Simulation summary

Q: What does HSE06 give for a Gd₂BaO₄(100) slab (space group Fd3̄m) (a half layer of Ba termination above 2 O, from the bulk band edges)?
A: The electron affinity is 0.34 eV.

Q: What does HSE06 give for a HfCa₆O₈(210) slab (space group Fm3̄m) (HfO₂ (out of Ca₂HfO₂) termination above O, from the bulk band edges)?
A: The electron affinity is 0.26 eV.

Q: What does r²SCAN give for a KTe₃O₆F(0001) slab (space group R3̄) (K termination above 3 O, from the bulk band edges)?
A: The electron affinity is 1.32 eV.

Q: What does r²SCAN give for a BaTeF₆(100) slab (space group Fdd2) (F termination above F and Ba, from the bulk band edges)?
A: The electron affinity is 1.80 eV.

Task: estimate the HSE06 result for the (012) surface of BaAu2P4 (space group Fddd) (ending in Au over P, from the bulk band edges).
Answer: electron affinity 3.89 eV

Task: estimate the HSE06 result for the (100) surface of α-As2Te3 (space group C2/m) (ending in Te over As, from the bulk band edges).
Answer: electron affinity 4.19 eV

Task: estimate the r2SCAN+rVV10 result for the (111) facet of barium trisulfide (BaS₃) (space group P2₁2₁2) (S termination above BaS, from the bulk band edges).
Answer: electron affinity 3.40 eV

Q: What does HSE06 give for a Bi₄Au₃La₃(110) slab (space group I4̄3d) (LaAu termination above Bi, from the bulk band edges)?
A: The electron affinity is 3.32 eV.

Q: What does r²SCAN give for a WBa₂O₅(001) slab (space group Pnma) (Ba termination above O, from the bulk band edges)?
A: The electron affinity is 0.72 eV.

Q: What does r²SCAN give for the (001) surface of Sr2SiS4 (space group P21/m) (ending in Sr over S, from the bulk band edges)?
A: The electron affinity is 1.09 eV.

Q: What does r²SCAN give for the (101̄0) facet of zinc sulphide (ZnS) (space group P3m1) (ZnS (out of Zn₃S₃) termination above Zn₂S₂, from the bulk band edges)?
A: The electron affinity is 3.63 eV.
In experiments on ZnS (phase not stated), the electron affinity is 3.82 eV (300 K).

Q: What does HSE06 give for a SrLiSb(001) slab (space group Pnma) (Sr termination above Sb, from the bulk band edges)?
A: The electron affinity is 1.12 eV.

Q: What does HSE06 give for a SnB₂S₄(100) slab (space group P2₁/c) (S termination above Sn, from the bulk band edges)?
A: The electron affinity is 3.62 eV.

Task: estimate the HSE06 result for the (110) surface of LaSb3O9 (space group Cmcm) (ending in half a plane of O over half a plane of Sb, half a plane of O and 2 O, from the bulk band edges).
Answer: electron affinity 4.93 eV

Q: What does HSE06 give for an Ag₃P₁₁(111̄) slab (space group Cm) (a half layer of Ag termination above AgP, from the bulk band edges)?
A: The electron affinity is 3.70 eV.

Q: What does HSE06 give for an OsSbS(001) slab (space group P2₁/c) (Sb termination above S, from the bulk band edges)?
A: The electron affinity is 3.24 eV.